First-principles data

[PW91] CaCl2 [Fm-3m], (111) surface, 3.8 Å film (remark: doubtful: it includes the strain energy of another functional's geometry): surface energy γ = 0.2 J/m²